Calculated properties

Crystal & System & Method & Remark & Result \\
\hline
GaN & Ru$_{Ga}$ center, charge +1, atom: N with 1 Ru at 1.95 Å and 3 Ga at 1.98 to 1.99 Å, 1.9 Å from the defect & HSE06 ΔSCF on r2SCAN geometries & such values missed their lab check & N 1s BE shift vs. pristine crystal 0.85 eV \\
clean Ir(111) & N atom (in N2; bonded to N, and to Ir of the surface) of reacted N2O (split into N2 (on Ir) and O (on Ir)), areal coverage of 0.98 per square nanometer & RPBE ΔSCF on r2SCAN+rVV10 geometries & not checked against measurements; other products may be lower & core-level N 1s binding-energy shift (relative to N bonded to N and O in gaseous N2O, after adding the adsorbate-free surface's work function) -6.41 eV \\
amorphous SiO$_2$ surface with OH at an areal density of 4.1 nm⁻² & N atom (in a molecule with no bond to the surface; bonded to 2 N; accepting an H bond from O) of intact adsorbed benzotriazole, areal coverage of 0.69 per square nanometer & r2SCAN ΔSCF on r2SCAN+rVV10 geometries & not checked against measurements; one small patch, and a learned potential made the glass; the surface is metastable, as it has a lower form & core-level N 1s binding-energy shift (relative to N bonded to 2 N in gaseous benzotriazole) 0.21 eV; initial-state part of the N 1s shift (relative to N bonded to 2 N in gaseous benzotriazole) 1.09 eV; final-state (screening) part of the N 1s shift (relative to N bonded to 2 N in gaseous benzotriazole) -0.88 eV \\
clean Ru(0001) & N atom (bonded to 2 C, and to Ru of the surface) of intact adsorbed 1,2,4-triazole, areal coverage of 0.99 per square nanometer & r2SCAN ΔSCF on r2SCAN+rVV10 geometries & not checked against measurements & core-level N 1s binding-energy shift (relative to N bonded to 2 C in gaseous triazole, after adding the adsorbate-free surface's work function) -1.56 eV; initial-state part of the N 1s shift (relative to N bonded to 2 C in gaseous triazole, after adding the adsorbate-free surface's work function) 1.99 eV; final-state (screening) part of the N 1s shift (relative to N bonded to 2 C in gaseous triazole, after adding the adsorbate-free surface's work function) -3.55 eV \\
SiO$_2$/Si$_3$N$_4$ (model 2) & N atom (bonded to 1 N at 1.55 Å and 2 Si at 1.69 to 1.78 Å; 0.0 Å from the defect's centre; 5.3 Å into the amorphous Si3N4 from the interface) at an N dangling bond (backed by two Si) (charge +1; 5.3 Å into the amorphous Si3N4 from the interface) in a stack & HSE06 ΔSCF & atoms' shifts narrowly missed their lab check; one small model of the interface & E$_B$(N 1s, with defect) − E$_B$(N 1s, same atom without defect) 2.12 eV \\
hydroxylated (-111) surface of monoclinic HfO$_2$ with 2.3 terminal and 2.3 bridging OH groups per nm² & N atom (bonded to 2 H and C, and to Hf of the surface) of intact adsorbed (3-aminopropyl)triethoxysilane, areal coverage of 0.76 per square nanometer & PBEsol ΔSCF on r2SCAN+rVV10 geometries & not checked against measurements; partly dissociated, with a bond stretched by over 18%; a bond of the surface opens & core-level N 1s binding-energy shift (relative to N bonded to 2 H and C in gaseous APTES) 0.33 eV \\
clean Cu(111) & N atom (bonded to 2 C, and to Cu of the surface) of intact adsorbed pyridine, areal coverage of 1.14 per square nanometer & r2SCAN ΔSCF on r2SCAN+rVV10 geometries & not checked against measurements & core-level N 1s binding-energy shift (relative to N bonded to 2 C in gaseous pyridine, after adding the adsorbate-free surface's work function) -0.52 eV; initial-state part of the N 1s shift (relative to N bonded to 2 C in gaseous pyridine, after adding the adsorbate-free surface's work function) 2.61 eV; final-state (screening) part of the N 1s shift (relative to N bonded to 2 C in gaseous pyridine, after adding the adsorbate-free surface's work function) -3.13 eV \\
bare Si(100), with buckled dimers (p(2×2)) & N atom (bonded to 2 H and N, and to Si of the surface) of intact adsorbed N2H4, coverage 0.85 per nm² & PBEsol ΔSCF on r2SCAN+rVV10 geometries & not checked against measurements; at best metastable, as a reacted form is lower & N 1s binding energy shift relative to N bonded to 2 H and N in gas-phase N$_2$H$_4$ 0.99 eV \\